First-principles data

Calculations on p-type conduction in stannic selenide (SnSe₂) (R-3m) with r2SCAN + SOC (remark: The undoped crystal's own electrons and holes change the coefficient by 10 μV/K or more up to 10¹⁹ per cm³ at 600 K and up to 10²⁰ at 900 K, and the second set's often at heavier doping and lower temperature too. Those values, of which some even have their sign reversed, hang on the gap, and on giving electrons and holes the same relaxation time. r2SCAN usually makes a gap too narrow. HSE06 gives these bands a gap of 0.95 eV) yield an absolute Seebeck coefficient S(T = 600 K) at doping level N = 1e+18 cm⁻³ of 168 uV/K, an absolute Seebeck coefficient S(T = 600 K) at doping level N = 1e+19 cm⁻³ of 574 uV/K, an absolute Seebeck coefficient S(T = 600 K) at doping level N = 1e+20 cm⁻³ of 396 uV/K and an absolute Seebeck coefficient S(T = 600 K) at doping level N = 1e+21 cm⁻³ of 201 uV/K.
With HSE06 + SOC, we obtain for electron transport in Sr₂TiSnO₆ (C2/m) an absolute Seebeck coefficient S(T = 600 K) at doping level N = 1e+18 cm⁻³ of -583 uV/K, an absolute Seebeck coefficient S(T = 600 K) at doping level N = 1e+19 cm⁻³ of -388 uV/K, an absolute Seebeck coefficient S(T = 600 K) at doping level N = 1e+20 cm⁻³ of -221 uV/K and an absolute Seebeck coefficient S(T = 600 K) at doping level N = 1e+21 cm⁻³ of -155 uV/K.